Computed values

compound & space group & case & functional & remark & result \\
\hline
α-quartz SiO2 & P3221 & B on Si's site next to interstitial H, net spin 1 μB at charge -1 and 0 μB at charge -2 & HISS & one charge is never the lowest (negative U); it has rearranged away from the named sites; the pair isn't bound at some charges & offset ΔQ of the potential energy curve minima for charge states -1 and -2 4.54 amu^½ Å; largest single-atom relaxation between charge states -1 and -2 0.61 Å \\
hexagonal lanthanum sesquioxide & - & H interstitial defect, net spin 0 μB at charge +1 and 1 μB at charge 0 & HSE06 & one charge is never the lowest (negative U) & offset ΔQ of the potential energy curve minima for charge states +1 and 0 3.01 amu^½ Å; largest single-atom relaxation between charge states +1 and 0 0.13 Å \\
beta-Si3N4 & P63/m & interstitial Ir, net spin 0 μB at charge -1 and 1 μB at charge -2 & HISS & one charge is never the lowest (negative U) & offset ΔQ of the potential energy curve minima for charge states -1 and -2 8.85 amu^½ Å; largest single-atom relaxation between charge states -1 and -2 0.54 Å \\
baddeleyite-type hafnium(IV) oxide & - & Hf-site Ir, net spin 1 μB at charge 0 and 0 μB at charge -1 & r2SCAN & - & offset ΔQ of the potential energy curve minima for charge states 0 and -1 1.98 amu^½ Å; largest single-atom relaxation between charge states 0 and -1 0.14 Å \\